| Crystal | Space group | Case | observed | Functional | Result |
|---|---|---|---|---|---|
| hexagonal Nb2CrB6 | P6/mmm | - | - | DFT-r2SCAN | density 6.33 g/cm³; cohesive energy 6.58 eV/atom; states at Fermi level 0.24 per eV per atom |
| Ba6NiHgSn | Immm | - | - | DFT-r2SCAN | density 5.27 g/cm³; energy above competing phases 91 meV/atom; cohesive energy 2.60 eV/atom |
| tetragonal CaCuN | P42/mmc | - | - | DFT-PBE | density 4.20 g/cm³; cohesive energy 4.10 eV/atom |
| TlI7 | P21/m | - | - | r2SCAN+rVV10 | density 5.23 g/cm³; cohesive energy 1.70 eV/atom |
| tetragonal RbZn4SbAs2 | P4/mmm | - | - | DFT-r2SCAN | density 5.39 g/cm³; energy above competing phases 19 meV/atom; cohesive energy 2.19 eV/atom |
| monoclinic Cu7Rh2O8 | C2/m | - | - | DFT-r2SCAN | density 6.06 g/cm³; energy above competing phases 51 meV/atom; cohesive energy 4.26 eV/atom; states at Fermi level 0.49 per eV per atom |
| PtI3Cl | Cc | - | - | r2SCAN+rVV10 | density 6.22 g/cm³; energy above competing phases 64 meV/atom; cohesive energy 2.60 eV/atom |
| hexagonal LiSmS2 | P63mc | - | - | vdW-DF-cx | density 4.37 g/cm³; energy above competing phases 41 meV/atom |
| CaCuSi | P63/mmc | - | - | DFT-r2SCAN | density 3.63 g/cm³; energy above competing phases 11 meV/atom; cohesive energy 3.97 eV/atom; states at Fermi level 0.62 per eV per atom |
| OsC3O3I3 | P-1 | - | - | r2SCAN+D3 | density 4.46 g/cm³; energy above competing phases 61 meV/atom |
| monoclinic PbBeSiO4 | Cc | - | - | DFT-PBE | density 5.73 g/cm³; energy above competing phases -10 meV/atom; cohesive energy 5.72 eV/atom |
| NaSnN | P63mc | - | - | DFT-r2SCAN | density 4.95 g/cm³; energy above competing phases 1 meV/atom; cohesive energy 3.22 eV/atom |
| rhombohedral cobalt titanium trioxide | R-3 | - | density = 4.986 g/cm³ (X-ray) | r2SCAN+U | density 4.96 g/cm³; energy above competing phases -5 meV/atom |
| NpSb | Fm-3m | - | - | DFT-PBE | density 9.74 g/cm³; cohesive energy 4.17 eV/atom; states at Fermi level 3.26 per eV per atom |
| Ti5Zn4B10 | P3m1 | - | - | DFT-PBE | density 5.18 g/cm³; cohesive energy 5.64 eV/atom; states at Fermi level 0.20 per eV per atom |
| KI | P63/mmc | - | KI (Fm-3m): density = 3.07 g/cm³, cohesive energy = 2.7 eV per atom | DFT-r2SCAN | density 2.48 g/cm³; energy above competing phases 67 meV/atom; cohesive energy 2.70 eV/atom |
| hexagonal LaMgGeH | P-6m2 | - | - | DFT-PBE | density 5.17 g/cm³; cohesive energy 3.58 eV/atom |
| tetragonal Ac2Ni2O5 | P4/mmm | - | - | r2SCAN+U | density 8.92 g/cm³; energy above competing phases 87 meV/atom |
| trigonal Li5ON | P3m1 | - | - | DFT-r2SCAN | density 1.79 g/cm³; energy above competing phases 91 meV/atom; cohesive energy 3.23 eV/atom |
| tetragonal BaNiF5 | P42/mmc | - | - | r2SCAN+U | density 3.90 g/cm³ |
| orthorhombic KCuMn3Se4 | Cmme | - | - | DFT-PBE | density 4.16 g/cm³; energy above competing phases -30 meV/atom; cohesive energy 3.58 eV/atom |
| tetragonal BiOCl | P4/nmm | - | density = 7.72 g/cm³ (288 K) | r2SCAN+rVV10 | density 7.76 g/cm³; cohesive energy 3.74 eV/atom |
| tetragonal BaCaTi2N4 | P4/nmm | - | - | DFT-r2SCAN | density 4.63 g/cm³; energy above competing phases 18 meV/atom; cohesive energy 5.65 eV/atom |
| triclinic Li2NiIO6 | P1 | - | - | r2SCAN+U | density 4.76 g/cm³; energy above competing phases 15 meV/atom |
| NaMn2F6 | C2/m | - | - | DFT-PBE | density 3.22 g/cm³; energy above competing phases 28 meV/atom; cohesive energy 4.25 eV/atom |
| MnPdBi | F-43m | - | - | DFT-r2SCAN | density 9.52 g/cm³; energy above competing phases 71 meV/atom; cohesive energy 3.50 eV/atom; states at Fermi level 0.29 per eV per atom |
| tetragonal TiVAs | I4/mmm | - | - | DFT-r2SCAN | density 6.48 g/cm³; energy above competing phases 15 meV/atom; cohesive energy 4.94 eV/atom; states at Fermi level 0.68 per eV per atom |
| monoclinic TiVO4 | Pc | - | - | r2SCAN+U | density 4.96 g/cm³ |
| Na4SnO4 | I-4 | - | - | r2SCAN+rVV10 | density 2.71 g/cm³; energy above competing phases 169 meV/atom; cohesive energy 3.77 eV/atom |
| monoclinic MoNi | P21/m | spin-paired calculation | - | DFT-r2SCAN | density 9.97 g/cm³; cohesive energy 5.14 eV/atom; states at Fermi level 0.889 per eV per atom |
| CuAu-type copper indium ditelluride | - | - | CuInTe2 (I-42d): cohesive energy = 2.78 eV per atom (mass spectrometry); CuInTe2 (chalcopyrite, I-42d): density = 6.1 g/cm³ | DFT-PBE | density 5.75 g/cm³; energy above competing phases 3 meV/atom; cohesive energy 2.94 eV/atom; states at Fermi level 0.013 per eV per atom |
| cubic Tl2MnF6 | Fm-3m | - | - | r2SCAN+U | density 6.27 g/cm³; energy above competing phases -4 meV/atom |